DFT results

Task: estimate the r2SCAN+rVV10, against HSE06's band edges result for Al on Cd's site in Mg4CdTe5 (P3m1).
Answer: donor CTL below the CB minimum 0.26 eV and trap depth of the deepest defect level, relative to the nearest band edge 0.26 eV

Task: estimate the r2SCAN+rVV10, against HSE06's band edges result for a Ni interstitial (Niᵢ) in PtS₂ (platinum(IV) sulfide) (No. 164) (remark: relaxed again to a c axis 8% longer than its try's).
Answer: donor CTL below the CB minimum 0.58 eV and trap depth of the deepest defect level, relative to the nearest band edge 0.58 eV

Q: What does r2SCAN, against HSE06's band edges give for a F interstitial (Fᵢ) in Sr₂Ga₂O₅ (No. 61)?
A: The donor CTL below the CB minimum is 3.37 eV, the trap depth of the deepest defect level, relative to the nearest band edge is 1.51 eV and the acceptor energy level EA measured from the top of the valence band is 1.51 eV.

Q: What does a hydrogen-like model (on r2SCAN's band mass) give for a Li interstitial (Liᵢ) in MgSiO₃ (magnesium metasilicate) (No. 60) (remark: a hydrogen-like estimate)?
A: The donor CTL below the CB minimum is 0.14 eV and the trap depth of the deepest defect level, relative to the nearest band edge is 0.14 eV.

Q: What does a hydrogen-like model (on r2SCAN's band mass) give for a Li interstitial (Liᵢ) in gamma-tantalum oxide nitride (remark: a hydrogen-like estimate)?
A: The donor CTL below the CB minimum is 0.01 eV and the trap depth of the deepest defect level, relative to the nearest band edge is 0.01 eV.

Q: What does r2SCAN, against HSE06's band edges give for a Cu interstitial (Cuᵢ) in Sr₃Ga₄O₉ (No. 2)?
A: The donor CTL below the CB minimum is 0.27 eV, the acceptor energy level EA measured from the top of the valence band is 4.36 eV and the trap depth of the deepest defect level, relative to the nearest band edge is 1.11 eV.

Q: What does r2SCAN, against HSE06's band edges give for Mn on Ge's site in Mg2GeSiN4 (Pmn21)?
A: The donor CTL below the CB minimum is 2.41 eV, the acceptor energy level EA measured from the top of the valence band is 2.40 eV and the trap depth of the deepest defect level, relative to the nearest band edge is 1.57 eV.

Q: What does r2SCAN, against HSE06's band edges give for Hg on Si's site in 4H-SiC (P63mc)?
A: The donor CTL below the CB minimum is 2.35 eV and the acceptor energy level EA measured from the top of the valence band is 1.31 eV.

Task: estimate the r2SCAN, against HSE06's band edges result for a Ni interstitial (Niᵢ) in Be₂Si₂AsP₃ (No. 5).
Answer: donor CTL below the CB minimum 1.31 eV and trap depth of the deepest defect level, relative to the nearest band edge 0.37 eV

Q: What does r2SCAN, against HSE06's band edges give for a Li interstitial (Liᵢ) in Ca₂ZrO₄ (No. 55)?
A: The donor CTL below the CB minimum is 0.86 eV and the trap depth of the deepest defect level, relative to the nearest band edge is 0.86 eV.

Q: What does r2SCAN+rVV10, against HSE06's band edges give for a Ni interstitial (Niᵢ) in MgHg₂S₃ (No. 44)?
A: The donor CTL below the CB minimum is 0.23 eV and the trap depth of the deepest defect level, relative to the nearest band edge is 0.74 eV.

Q: What does r2SCAN, against HSE06's band edges give for a Fe interstitial (Feᵢ) in β-zinc diphosphide?
A: The donor CTL below the CB minimum is 0.76 eV and the trap depth of the deepest defect level, relative to the nearest band edge is 0.68 eV.

Task: estimate the r2SCAN, against HSE06's band edges result for a substitutional Cu impurity at the Ga site (Cu_Ga) in β-gallia (No. 12).
Answer: donor CTL below the CB minimum 3.70 eV, acceptor energy level EA measured from the top of the valence band 2.65 eV and trap depth of the deepest defect level, relative to the nearest band edge 1.53 eV

Task: estimate the r2SCAN, against HSE06's band edges result for a substitutional Mn impurity at the Ti site (Mn_Ti) in Pb₄TiO₆ (No. 9).
Answer: donor CTL below the CB minimum 1.70 eV, acceptor energy level EA measured from the top of the valence band 1.62 eV, trap depth of the deepest defect level, relative to the nearest band edge 1.62 eV, peak emission energy Eem of the defect 0.39 eV and classical capture barrier 0.03 eV

Q: What does r2SCAN+rVV10, against HSE06's band edges give for a Fe interstitial (Feᵢ) in GeAsSe (No. 52)?
A: The donor CTL below the CB minimum is 0.53 eV, the acceptor energy level EA measured from the top of the valence band is 1.99 eV and the trap depth of the deepest defect level, relative to the nearest band edge is 0.65 eV.

Q: What does r2SCAN, against HSE06's band edges give for a substitutional Co impurity at the Hf site (Co_Hf) in cotunnite hafnium dioxide (No. 62)?
A: The donor CTL below the CB minimum is 4.27 eV, the depth of the deepest energy level introduced by cobalt is 1.90 eV and the acceptor energy level EA measured from the top of the valence band is 1.21 eV.

Q: What does r2SCAN, against HSE06's band edges give for an O interstitial (Oᵢ) in forsterite (dimagnesium silicate) (No. 62)?
A: The donor CTL below the CB minimum is 5.64 eV, the acceptor energy level EA measured from the top of the valence band is 3.76 eV and the trap depth of the deepest defect level, relative to the nearest band edge is 2.94 eV.

Task: estimate the r2SCAN, against HSE06's band edges result for a missing O atom (v_O) in cubic barium tin oxide.
Answer: donor CTL below the CB minimum 0.04 eV and trap depth of the deepest defect level, relative to the nearest band edge 0.19 eV

Task: estimate the a hydrogen-like model (on r2SCAN+rVV10's band mass) result for a Na interstitial (Naᵢ) in Bi₂Te₃ (bismuth(III) telluride) (No. 12) (remark: a hydrogen-like estimate).
Answer: donor CTL below the CB minimum 0.00 eV and trap depth of the deepest defect level, relative to the nearest band edge 0.00 eV

Q: What does r2SCAN+rVV10, against HSE06's band edges give for a Li interstitial (Liᵢ) in As₄Se₃ (tetraarsenic triselenide) (No. 62) (remark: relaxed again to a volume 10% larger than its try's)?
A: The donor CTL below the CB minimum is 0.63 eV, the acceptor energy level EA measured from the top of the valence band is 1.78 eV and the trap depth of the deepest defect level, relative to the nearest band edge is 0.63 eV.

Task: estimate the r2SCAN, against HSE06's band edges result for Sb on Te's site in V2Te2O9 (Fdd2).
Answer: donor CTL below the CB minimum 2.02 eV, acceptor energy level EA measured from the top of the valence band 1.57 eV and trap depth of the deepest defect level, relative to the nearest band edge 1.57 eV

Q: What does r2SCAN, against HSE06's band edges give for a substitutional Fe impurity at the Ga site (Fe_Ga) in Zn₂GaPN₄ (No. 82)?
A: The donor CTL below the CB minimum is 3.26 eV, the acceptor energy level EA measured from the top of the valence band is 2.84 eV, the trap depth of the deepest defect level, relative to the nearest band edge is 1.04 eV, the peak emission energy Eem of the defect is 2.38 eV and the classical capture barrier is 3.13 eV.

Q: What does r2SCAN, against HSE06's band edges give for a substitutional Ti impurity at the Nb site (Ti_Nb) in GeNb₂O₆ (No. 15)?
A: The donor CTL below the CB minimum is 1.95 eV, the acceptor energy level EA measured from the top of the valence band is 0.78 eV, the trap depth of the deepest defect level, relative to the nearest band edge is 0.78 eV, the peak emission energy Eem of the defect is 1.24 eV and the classical capture barrier is 0.50 eV.

Q: What does r2SCAN+rVV10, against HSE06's band edges give for a Zn interstitial (Znᵢ) in Ga₂BiP (No. 122)?
A: The donor CTL below the CB minimum is 0.12 eV and the trap depth of the deepest defect level, relative to the nearest band edge is 0.12 eV.